DFT results

Calculations on orthorhombic Pb4S3Se (space group Cmmm) ((001) in-plane biaxial strain of +1.5%) with PBE yield a computed band gap of 0.4 eV.